Calculations on a free-standing (101) film of 5 cation layers cut from tetragonal (P42/nmc) Hf0.5Zr0.5O2 (indexed on a 3.6 × 3.6 × 5.2 Å cell, Hf and Zr in alternate planes, with 1 × (O added as a peroxide) on each face per 45 Å² cell) with r²SCAN on r²SCAN+rVV10 geometries (remark: not checked against measurements; the bare film is only metastable) yield an adsorption energy per O atom as peroxide, relative to the bare film and O<sub>2</sub> (negative if favorable) of -0.046 eV.
Calculations on a free-standing (110) film of 6 cation layers cut from tetragonal (P42/nmc) ZrO2 (indexed on a 3.6 × 3.6 × 5.2 Å cell, with 1 × (O added as a peroxide) on each face per 26 Å² cell) with r²SCAN on r²SCAN+rVV10 geometries (remark: not checked against measurements; the bare film is only metastable; it may have no barrier to the lower form; only metastable) yield an adsorption energy per O atom as peroxide, relative to the bare film and O<sub>2</sub> (negative if favorable) of -0.118 eV.
Calculations on a free-standing (110) slab of tetragonal (P42/nmc) HfO<sub>2</sub> with 6 cation layers (Miller indices referred to a 3.6 × 3.6 × 5.2 Å cell, NH substituted for O, 1 per 26 Å² surface cell on each side) with LDA on r²SCAN+rVV10 geometries (remark: not checked against measurements; the film left that phase as it relaxed, and what it became depends on the search; the bare film was held to its symmetry) yield a total-energy change per substitution of NH for O on the bare film, with uptake of NH<sub>3</sub> and release of H<sub>2</sub>O (negative when energetically favoured) of -0.184 eV.